First-principles data

| Crystal | Space group | Case | Functional | Remark | Result |
|---|---|---|---|---|---|
| amorphous multicomponent oxide with In, Ga and Zn cations in a mole ratio of 10:1:1 | - | Ga atom (neighbours O at 1.80, 1.83 and 1.86 Å; H at 1.59 Å; nearest metal Ga at 3.03 Å; 1.59 Å from the defect) at an O vacancy holding two H (charge 0; as two H on metals; the missing O was bonded to 2 Ga and 1 Zn; nearest metals Ga at 1.6 Å, Ga at 2.1 Å, Zn at 2.1 Å, Ga at 3.2 Å and In at 3.5 Å) | r2SCAN meta-GGA | such values missed their lab check; a learned potential made the glass; includes a lasting rearrangement of the glass | nuclear quadrupole coupling constant C_Q of ⁷¹Ga 9.3 MHz; η (EFG) 0.83 |
| amorphous Ga-Zn oxide (Ga:Zn = 2:1) | - | Zn atom (bonded to 4 O at 1.93 to 2.03 Å), defect-free, quenched sample 4 | r2SCAN meta-GGA | such values missed their lab check; a learned potential made the glass | C_Q(⁶⁷Zn) -14.6 MHz; η (EFG) 0.82 |
| MoO2Cl2 on GaN(0001) whose topmost Ga atoms carry H at 75% occupancy | - | coverage 0.95 per nm², reacted: MoO2HCl2 (with H from the surface, on Ga and H) | rev-vdW-DF2//r2SCAN+rVV10 | not checked against measurements; the slab has an unscreened polarization field; other products may be lower | reactive adsorption energy relative to the gas-phase molecule (negative = exothermic) -1.32 eV |
| the reaction HCOOH* → CHOH* + O* on Ru(0001) precovered with 2.0 CH2CHCHCH2 per nm² | - | 1.02 nm² cell | r2SCAN+rVV10//rev-vdW-DF2 | the same calculation in rev-vdW-DF2 missed its lab check on clean surfaces' barriers; an adsorbed state may be short-lived | reverse activation barrier from the separately adsorbed products 1.28 eV |
| cubic NbC (niobium carbide) | Fm-3m, No. 225 | F at a vacancy trap on the Nb sublattice, F with 5 Nb and 7 C neighbors, host C shifted to off-lattice positions | r2SCAN meta-GGA | - | energy quantum of the softest of the three localised fluorine vibrations with the host held fixed 29 meV; F vibrational energy ħω (middle of three modes, frozen host lattice) 29 meV; energy of the highest of the three local vibrational modes of F in a frozen host lattice 31 meV |
| reaction Cu(hfac)(cod)* → Cu(cod)* + hfac* on Al/Cu-terminated θ-CuAl2(101) | - | cod: 1,5-cyclooctadiene, hfac: hexafluoroacetylacetonate | RPBE//rev-vdW-DF2 | this method puts whole depositions too far uphill; the surface itself rearranges | reaction energy E_rxn, non-interacting separate adsorbates -0.13 eV |
| cubic NiSi2 (nickel disilicide) | Fm-3m, No. 225 | Rh solute, rich limits from the elemental reference phases or the onset of spontaneous vacancy formation, neglecting secondary compound phases | optB86b-vdW on r2SCAN geometries | the same calculation in r2SCAN missed its lab check; may not be converged with the cell's size; this route is in doubt | equilibrium activation energy Q for diffusion via Si vacancies in the Ni-rich limit, measured from its lowest-energy site 1.79 eV; activation energy for Si-vacancy-mediated diffusion at equilibrium under Si-rich conditions, referenced to the most stable site 2.93 eV |
| B-Nb2O5 | C2/c | Cu on Nb's site | HSE06 hybrid DFT | - | nearest-neighbour Cu–O distance, charge state -3 1.91 angstrom; displacement of Cu from the lattice site in charge state -3 0.14 angstrom; nearest-neighbour Cu–O distance, charge state -4 2.02 angstrom; displacement of Cu from the lattice site in charge state -4 0.07 angstrom |